First-principles data

| Compound | System | Functional | Remark | Adsorption energy (negative if bound) [eV] |
|---|---|---|---|---|
| CoCp2 adsorbed on bare Ir(111) | coverage 0.98 per nm², intact | rev-vdW-DF2 | the same calculation in r2SCAN+rVV10 missed its lab check; partly dissociated, with a bond stretched by over 18% | -2.51 |